DFT results

compound  symmetry  system  theory  calculated band gap [eV]
rhombohedral BaOsF6  R-3m, #166  -  HISS  3.35
tetragonal FeCo4Ni4(001) surface  I4/mmm, #139  6.9 Å thin film  HISS  0.00
triclinic ordered AgBS0.5Se1.5  P1, #1  -  r2SCAN meta-GGA  2.09
TiPdIn  -  film with its surfaces parallel to the (10-10) planes, thickness ≈ 8 Å, Ga substituted for the outermost In  DFT-LDA  0.00
monoclinic ZnHg2Se3  Cm, #8  -  HSE06 hybrid DFT  0.55
orthorhombic NiAl2(100) surface  Immm, #71  7.8 Å thin film  HSE06 hybrid DFT  0.00
Pd4Cu3Ga2  -  film with its surfaces parallel to the (10-10) planes, ~7 Å thick, indexed on the ordered crystal's axes, outermost Cu replaced by Zn  HSE06 hybrid DFT  0.00
monoclinic TaMo2S6  Cm, #8  2D sheet, 1-layer-thick film  HISS  0.00